Calculations on an N atom (in C8H25MoN4; bonded to 2 C and Mo; N-C 1.45 Å, N-Mo 2.02 Å) of reacted Mo(NMe2)4 (turned into C8H25MoN4 (with H from the slab, on Ru)) on Ru(0001), with a full layer of H in fcc hollows (coverage 0.99 per nm²) with PBEsol ΔSCF on r2SCAN+rVV10 geometries (remark: not checked against measurements; other products may be lower) yield a core-level N 1s binding-energy shift (relative to N bonded to 2 C and Mo in gaseous Mo(NMe2)4, after adding the adsorbate-free surface's work function) of -0.42 eV.